First-principles data

Within GGA-PBEsol, a neutral Au-on-Zr antisite in MgZrAu6 [C2/m] (supercell of 32 atoms) is found to have an electronic DOS in a window of about ±0.4 eV centered on the Fermi energy of 0.374 states/eV per atom. Within PET-OMat-S+D3(BJ) (machine-learned potential), InGaS2Se [Cm] is found to have a formation enthalpy of -0.63 eV/atom. Ta4Nb5Rh [P4/mmm] was studied in GGA-PBEsol, where its bulk modulus B0 equals 203 GPa. Within vdW-DF3-opt1, Ca substituting for Nb in A15 Nb3Si [Pm-3n] (1 in 24) (remark: doubtful: it includes the strain energy of another functional's geometry) is found to have an energy of substitution of 2.14 eV.